* SiH3(NMe2) adsorbed on bare amorphous InGaZnO4, molecular adsorption, coverage 0.86 nm⁻²: ωB97M-V//r²SCAN+rVV10 (remark: not checked against measurements; one small patch, and a learned potential made the glass; at best metastable, as a reacted form is lower in r2SCAN+rVV10) adsorption energy (negative if bound) -2.21 eV
* trimolybdenum silicide in Pm-3n, oxygen trapped by the silicon vacancy, O neighboring 4 Mo, after a single Mo hop from its own site to one normally held by Si: RPBE on rescaled r²SCAN geometries (remark: not checked against measurements) binding energy of interstitial O to the vacancy (positive if they attract, without zero-point energy) 2.18 eV, binding energy of interstitial O to the vacancy (positive if they attract, with zero-point energy from r2SCAN) 2.20 eV
* Nb(110) with 3.3 F/nm² on the terrace, etch step *NbF3 + *F → NbF4(g) (the Nb is an adatom, and takes F from the terrace), 1.23 nm² supercell: transition-state theory on RPBE//r²SCAN+rVV10 (remark: not checked against measurements; a higher saddle may lie on the way; the initial surface has a lower form; the products lie above the transition state) log10 of the rate constant of crossing the barrier in s⁻¹ (25 °C) 9.0, log10 of the rate constant of crossing the barrier in s⁻¹ (250 °C) 11.0, log10 of the rate constant of crossing the barrier in s⁻¹ (600 °C) 12.1
* MoSi2, step along [1-11] on the (110) surface, C11b structure, unreconstructed, one layer high, from the vicinal (3 2 -1) surface with terraces 9.8 Å wide, second lowest-energy edge termination in PBEsol at midway chemical potentials, whose least coordinated atom is Si with 5 neighbours, with 1 more Si atom per period than the crystal and its terraces would have: LDA on rescaled PBEsol geometries (remark: the same calculation in r2SCAN+rVV10 missed its lab check) step formation energy per period (chemical potentials midway between the pure elements' limits) 790 meV, step formation energy per length (chemical potentials midway between the pure elements' limits) 175.5 meV/Å, step formation energy per period (Mo-rich, at pure Mo's chemical potential) 1226 meV, step formation energy per period (Si-rich, at pure Si's chemical potential) 354 meV